Computed values

Cu2HgGeSeTe3 (space group Cm), +1.2% biaxial strain in the (001) plane; HSE06 hybrid DFT (remark: doubtful); calculated energy band gap 0.28 eV
SrCu2O2 (space group I4_1/amd), uniaxially strained by +0.75% along [110]; DFT (PBEsol); calculated lowest direct band-gap energy E_dir 1.736 eV [experiment: unstrained SrCu2O2 (tetragonal, I41/amd): band gap 3.3 eV (direct)]
SiH3Cl (space group Cmc2_1); revTPSS (remark: doubtful); hole effective mass (harmonic mean over directions) 1.894 m_e
stannite CuMn2InSe4, uniaxially strained by +1% along [110]; r2SCAN meta-GGA; net magnetic moment μ 0.00 μB per atom